| formula | symmetry | system | theory | remark | substitutional energy [eV] |
|---|---|---|---|---|---|
| YVO4 | I41/amd | Cd substituting for V, 1 in 6 | DFT (PBEsol) | - | 12.24 |
| TiWCo₄ intermetallic | P-6m2 | Hf_Ti, site fraction 1/6 | r2SCAN meta-GGA | - | -0.02 |
| hafnium rhodium silicide HfRh₆Si₄ | P-6m2 | Ru_Rh (5-fold site), site fraction 1/18 | HSE06 hybrid DFT | - | 0.65 |
| wolframite-type MgMoO₄ | P2/c | Ta_Mo, site fraction 1/4 | DFT (PBEsol) | - | -0.65 |
| hafnium zirconium titanium nitride Hf₂ZrTiN₄ | P4/mmm | B_N (next to 4 Hf and 2 Zr), site fraction 1/16 | SOGGA | doubtful: it includes the strain energy of another functional's geometry | 3.02 |
| LiMnBO3 | P-6 | Pd substituting for Li, 1 in 6 | r²SCAN+rVV10 | not the ground state | 5.02 |
| barium nickel germanide BaNi₃Ge₂ | P6₃/mmc | In_Ge, site fraction 1/12 | DFT (PBEsol) | - | 1.01 |
| Na₂ZnGe₂Se₆ | Fmmm | As_Se (2-fold site), site fraction 1/24 | N12 | doubtful: it includes the strain energy of another functional's geometry | 1.63 |
| Rh2AgSe4 | I41/amd | Te substituting for Se, 1 in 16 | PET-OMat-S (machine-learned potential) | - | 0.13 |
| lead tin sulfide PbSnS₂ | P-1 | Au_Sn, site fraction 1/8 | MACE-MPA-0 (machine-learned potential) | - | 0.86 |
| Sr₂OTe | Cmcm | Sb_Te, site fraction 1/8 | rev-vdW-DF2 | doubtful: it includes the strain energy of another functional's geometry | 2.12 |
| BaCoGa6 | P4/mmm | Cu substituting for Co, 1 in 4 | HSE06 hybrid DFT | - | -0.87 |
| Sn3Te | P4/mmm | Sb substituting for Sn (next to 4 Sn and 2 Te), 1 in 24 | r²SCAN+SOC | doubtful: it includes the strain energy of another functional's geometry | 0.09 |
| barium calcium niobium oxide Ba₄CaNb₃O₁₂ | Im-3m | Ta_Nb, site fraction 1/6 | DFT (PBEsol) | - | -0.42 |
| lanthanum palladium selenide LaPd₄Se₂ | P4₂/mnm | S_Se, site fraction 1/8 | HSE06 hybrid DFT | - | 0.12 |
| HfTiIr₄Zn₂ intermetallic | P4/mmm | vanadium-on-Ti substitution, site fraction 1/4 | PET-OMat-S (machine-learned potential) | - | 1.32 |
| MgLa₂Sn₈ intermetallic | Cmmm | Ga_Sn (site 2 of 3), site fraction 1/24 | SevenNet-0 (machine-learned potential) | - | -0.02 |
| ζ-Cu₁₀Sn₃ | P6₃/m | Ni_Cu (site 2 of 4), site fraction 1/20 | r2SCAN meta-GGA | doubtful | -0.05 |
| ZnIn₄Ga₅ intermetallic | P1 | Li_Ga (site 1 of 5), site fraction 1/15 | DFT (PBEsol) | - | -0.46 |
| H₄MnAs₃NS₆ | R3 | O_N, site fraction 1/4 | optPBE-vdW | doubtful: it includes the strain energy of another functional's geometry | 1.72 |
| Mn₃Sn intermetallic | P6₃/mmc | Lu_Mn, site fraction 1/18 | DFT (PBEsol) | - | 0.72 |
| PtPd₂Al intermetallic | I4/mcm | Ag_Pt, site fraction 1/8 | r2SCAN meta-GGA | - | 0.64 |
| Ta₁₅W intermetallic | Pm-3m | Zr_Ta (site 1 of 4), site fraction 1/30 | SevenNet-l3i5 (machine-learned potential) | - | 0.44 |
| tantalum niobium tungsten sulfide Ta₂NbWS₈ | P3m1 | Cl_S (site 4 of 8), site fraction 1/32 | rVV10 | - | -0.67 |
| SrRu4Sb12 | Im-3 | As substituting for Sb, 1 in 24 | PET-MAD-S 1.6 (machine-learned potential) | - | -0.03 |
| Au₃Cu₂Zn₃ intermetallic | P-62m | Pd_Au, site fraction 1/9 | MS1 | doubtful: it includes the strain energy of another functional's geometry | -0.43 |
| LaNi4B | P6/mmm | C substituting for B, 1 in 6 | PET-OMAD-S (machine-learned potential) | - | 0.92 |
| Ti2Ni2Zn3 | R-3m | Mn substituting for Ni, 1 in 8 | r²SCAN+rVV10 | - | 1.52 |
| fluorite-type PtIn₂ | - | Hf_Pt, site fraction 1/8 | r²SCAN+D3(BJ)-ATM | - | 3.46 |
| L1₂-ordered Pt₃Ag | - | Au_Pt, site fraction 1/24 | r2SCAN meta-GGA | - | 0.19 |
| MoSi2-type Ti2Pd | I4/mmm | Mn substituting for Pd, 1 in 9 | DFT (PBEsol) | doubtful | 1.09 |
| Y₄SiSb₂ | I-42d | Ti_Y, site fraction 1/16 | DFT (PBEsol) | - | 1.43 |